First-principles data

According to r2SCAN+rVV10, Ir3BSb in C2 has a magnetic moment of 0.0 μB/atom.

At the r2SCAN level, Be₂B₂O₅ in P2₁ shows a calculated density of 3.11 g/cm³, an energy relative to competing phases of 32 meV atom⁻¹ and a cohesive energy of 6.49 eV atom⁻¹.